Computed values

| Crystal | System | Functional | Remark | Bond length Sb-Ga [Å] | Shortest bond length Sb-Si [Å] | Longest bond length Sb-Si [Å] | Height above the adsorbate-free surface's top heavy atom [Å] |
|---|---|---|---|---|---|---|---|
| α-cristobalite SiO2(101) with 4.9 single silanols per nm² | Sb atom (in C6H18ClGaSbSi2; bonded to Ga and 2 Si) of the adsorbed product of the step O-GaCl2* + Sb(SiMe3)3 → O-GaCl(Sb(SiMe3)2)* + SiMe3Cl (earlier: GaCl3 monomer binds at O-H and loses Cl as HCl), coverage 0.61 per nm² | r²SCAN+rVV10 | the product may have lower forms | 2.56 | 2.59 | 2.61 | 2.3 |